Y4AsBiSb2 in Cmmm by PET-MAD-S 1.6 (machine-learned potential) -> enthalpy of formation -1.42 eV per atom
Ba6S5Te in C2/m, shear strain of +2.25% between the [001] and [010] directions by r2SCAN (remark: without LO-TO splitting) -> highest optical phonon frequency at Γ 218 cm^-1